Calculated properties

| crystal | symmetry | case | method | remark | result |
|---|---|---|---|---|---|
| gas-phase abstraction Cu(iPr-amd) + Cl → Cu(CH3CH(CH3)NC(CH3)NC(CH3)CH3) + HCl | - | iPr-amd: N,N'-diisopropylacetamidinate | transition-state theory with Eckart tunneling on ωB97M-V//ωB97X-D3(BJ) | not checked against measurements; in ωB97M-V at 300 °C it's limited by collisions, so only an upper bound; overstated, as the saddle lies below the reactants; the pair may be trapped as a complex | log10(k∞/cm³ molecule⁻¹ s⁻¹) at 100 °C -9.4; log10(k∞/cm³ molecule⁻¹ s⁻¹) at 200 °C -9.3; log10(k∞/cm³ molecule⁻¹ s⁻¹) at 300 °C -9.3; log10(k∞/cm³ molecule⁻¹ s⁻¹) at 400 °C -9.3 |
| hydrolysis of Si(NH₂)₃–NHCH₃ (a cluster mimicking SiCN) at the Si–N bond promoted by H₃PO₄(aq) | - | 3 extra explicit H2O, [etchant] = 1 M, associative pathway | ωB97M-V/C-PCM//B3LYP-D4 | this method missed its lab check | relative Gibbs energy of the post-reaction complex (25 °C, separated reactants as zero) -115.8 kJ/mol |
| reaction Mo((CH3)3CN)2(N(CH3)2)2* → Mo((CH3)3CN)2(CH3NCH2)(N(CH3)2)* + H* on Si-terminated Mo3Si(110) | - | - | r2SCAN+rVV10//rev-vdW-DF2 | this method puts whole depositions too far uphill | ΔE of reaction with adsorbates at infinite separation 0.38 eV |
| a-SiOₓ (x = 1.75, Si₄₀O₇₀ model) | - | one H2 molecule, single-cell bottleneck in a ring containing 10 silicon and 9 oxygen atoms, center-to-nearest-atom distance 2.15 Å in the pristine glass, closest approach 2.30 Å between H and O | r2SCAN on r2SCAN+rVV10 geometries | not checked against measurements; the glass is a bond-switching model | permeation barrier (highest point on the lowest-barrier path through the glass, relative to the free gas) 0.47 eV; migration barrier from the lowest-energy site to the highest saddle point on the most favorable path through the glass 0.52 eV |
| hexagonal hafnium (Hf) | P6₃/mmc | 1/3[-12-10](10-10) slip, 2% biaxial compressive strain in the plane | r²SCAN | - | magnitude of the slip vector 3.134 angstrom |
| isolated slab with 16 metal-atom layers built from bulk P42/nmc HfO₂ in the (112) orientation | - | 3.6 x 3.6 x 5.2 Å reference cell for hkl, uncovered surfaces, symmetry kept fixed | one-shot HSE06 on r2SCAN+rVV10 orbitals and geometries | not checked against measurements; keeps its phase only while its symmetry is held; the k-mesh can miss a band edge | bulk-referenced electron affinity (average of the two surfaces) 0.50 eV |
| the reaction RuO3(OH)* → RuO4* + H* on Al-terminated RuAl(100) | - | - | rev-vdW-DF2 | - | d(O–H) at the transition state for the bond being cleaved 1.40 angstrom; imaginary frequency of the transition state (magnitude, rigid slab) 1310 cm^-1; q_Bader(ads) at the TS -5.32 e; ΔE_ZPE‡ for the forward reaction -0.18 eV |
| zinc-blende Ge₀.₅Si₀.₅ | F-43m | Pᵢ defect | HSE | - | shortest P–Si bond length, q = +1 2.32 angstrom; shortest P–Si bond length, q = 0 2.18 angstrom; shortest P–Si bond length, q = -1 2.12 angstrom |